Simulation summary

The removal of one surface atom as CBr4(g) on 4H-SiC(000-1), with one H on each top C atom, after replacing 12.2 H per nm² by Br (0.98 nm² cell) was studied in RPBE//r²SCAN+rVV10 (remark: not checked against measurements; a rebuilt layer, which a real surface needn't reach; an upper bound; on the hexagonally stacked one of this polytype's two terraces), where its lowest-energy removal cost among the sites examined, any ligands taken off the surface equals -0.28 eV.

The removal of one surface atom as GaBr3(g) on (0001)-oriented GaN with OH (θ = 0.75) and H2O (θ = 0.25) on separate top Ga atoms, after Br-for-OH substitution at an areal density of 8.6 × 10¹⁴ cm⁻² (1.05 nm² supercell) was studied in RPBE//r²SCAN+rVV10 (remark: not checked against measurements; a rebuilt layer, which a real surface needn't reach; an upper bound; the polar slab has an unscreened field; the starting surface has a lower form), where its lowest-energy removal cost among the sites examined, any ligands taken off the surface equals 0.59 eV.

The removal of one surface atom as GeCl4(g) on monolayer Cl-terminated Ge(111) (one Cl per top Ge atom) after uptake of a further 6.4 Cl atoms per nm² (1.25 nm² supercell) was studied in rev-vdW-DF2//r²SCAN+rVV10 (remark: not checked against measurements; a rebuilt layer, which a real surface needn't reach; an upper bound), where its lowest-energy removal cost among the sites examined, any ligands taken off the surface equals 0.83 eV.

Within rev-vdW-DF2//r²SCAN+rVV10, the removal of one surface atom as AuO(g) on O-adsorbed Au(111) (θ = 13.7 O/nm², initially adsorbate-free surface) (0.87 nm² supercell) (remark: not checked against measurements; a rebuilt layer, which a real surface needn't reach; an upper bound) is found to have a lowest-energy removal cost among the sites examined, any ligands taken off the surface of 4.60 eV.

The removal of one surface atom as ZrO(g) on initially unpassivated ZrN(100) with oxygen adsorbed to an areal density of 1.2 atoms/nm² (0.84 nm² supercell) was studied in r²SCAN+rVV10 (remark: not checked against measurements; a rebuilt layer, which a real surface needn't reach; an upper bound), where its lowest-energy removal cost among the sites examined, any ligands taken off the surface equals 7.31 eV.